At the PW91 level, the (11$\bar{2}$0) surface plane of AlGaP$_2$ [R3m, No. 160] (7.7 Å film) (remark: doubtful: it includes the strain energy of another functional's geometry) shows a γ$_{surf}$ of 0.83 J m⁻².
At the PBEsol level, the (010) surface plane of PdPtSi$_2$ [P2$_1$/m, No. 11] (7.1 Å film) shows a γ$_{surf}$ of 1.69 J m⁻².
At the PET-OMAD-S (machine-learned potential) level, the (11-20) surface of Cd2Hg2SeTe3 [R3m] (4.6 Å film) shows a γ$_{surf}$ of 0.18 J m⁻².
At the r2SCAN level, the (11$\bar{2}$0) surface plane of Sn$_2$CuNi$_3$ [P$\bar{6}$m2, No. 187] (8.6 Å film) (remark: doubtful: it includes the strain energy of another functional's geometry) shows a γ$_{surf}$ of 0.97 J m⁻².
According to PET-OMat-S (machine-learned potential), the (100) surface plane of FeB-type titanium monosilicide (16.1 Å film) has a γ$_{surf}$ of 2.28 J m⁻².
According to PBE, the (010) surface plane of MoNbZr$_2$C$_4$ [C2/m, No. 12] (8.0 Å film) has a γ$_{surf}$ of 2.80 J m⁻².
According to PBEsol, the (10$\bar{1}$0) surface plane of K$_2$ClBr [R$\bar{3}$m, No. 166] (7.6 Å film) (remark: doubtful: it includes the strain energy of another functional's geometry) has a γ$_{surf}$ of 0.33 J m⁻².
According to LDA, the (001) surface of IrO2 [P42/mnm] (7.9 Å film) has a γ$_{surf}$ of 3.34 J m⁻².
At the EAM (force field) level, the (11$\bar{2}$0) surface plane of FePd [R$\bar{3}$m, No. 166] (8.1 Å film) shows a γ$_{surf}$ of 1.81 J m⁻².
According to PBE, the (100) surface plane of NiSi (nickel monosilicide) [Pmmn, No. 59] (5.9 Å film) (remark: doubtful: it includes the strain energy of another functional's geometry) has a γ$_{surf}$ of 1.48 J m⁻².
According to r2SCAN, the (11-20) surface of Al2NP [R3m] (5.2 Å film) (remark: doubtful: it includes the strain energy of another functional's geometry) has a γ$_{surf}$ of 0.88 J m⁻².
According to PBE+D3, the (0001) surface plane of ilmenite cadmium metastannate (15.0 Å film) (remark: doubtful: it includes the strain energy of another functional's geometry) has a γ$_{surf}$ of 0.88 J m⁻².
According to MACE-MPA-0 (machine-learned potential), the (110) surface plane of L10 FePt (3.8 Å film) has a γ$_{surf}$ of 2.05 J m⁻².
According to PBE, the (110) surface plane of TlKI$_2$ [P4/mmm, No. 123] (12.2 Å film) has a γ$_{surf}$ of 0.10 J m⁻².
According to PET-OMat-S (machine-learned potential), the (11$\bar{2}$0) surface plane of Al$_2$InAs$_3$ [P3m1, No. 156] (6.2 Å film) has a γ$_{surf}$ of 0.61 J m⁻².
At the PET-MAD-S 1.6 (machine-learned potential) level, the (100) surface of TaNbN [P4/nmm] (7.8 Å film) shows a γ$_{surf}$ of 2.86 J m⁻².
At the optB88-vdW level, the (001) surface of eta-AuSn4 [Ccce] (9.8 Å film) shows a γ$_{surf}$ of 0.48 J m⁻².
According to r2SCAN, the (001) surface plane of baddeleyite-type hafnium dioxide (10.6 Å film) (remark: doubtful: it includes the strain energy of another functional's geometry) has a γ$_{surf}$ of 1.69 J m⁻².
At the PW91 level, the (001) surface of Ni2Cu3 [C2/m] (5.3 Å film) (remark: doubtful: it includes the strain energy of another functional's geometry) shows a γ$_{surf}$ of 2.50 J m⁻².
According to PBE+D3(BJ), the (11-20) surface of CuZnSe2 [R3m] (5.8 Å film) (remark: doubtful: it includes the strain energy of another functional's geometry) has a γ$_{surf}$ of 0.71 J m⁻².
According to LDA, the (10$\bar{1}$0) surface plane of melonite (nickel ditelluride) (16.6 Å film) (remark: doubtful: it includes the strain energy of another functional's geometry) has a γ$_{surf}$ of 0.73 J m⁻².
According to PBEsol, the (11$\bar{2}$0) surface plane of In$_2$CTe [R3m, No. 160] (5.9 Å film) has a γ$_{surf}$ of 0.65 J m⁻².
According to PBE, the (001) surface plane of baddeleyite-type TaNO (10.3 Å film) has a γ$_{surf}$ of 1.56 J m⁻².
According to PBE, the (10$\bar{1}$0) surface plane of LiC$_6$ [P6/mmm, No. 191] (7.5 Å film) (remark: doubtful: it includes the strain energy of another functional's geometry) has a γ$_{surf}$ of 3.78 J m⁻².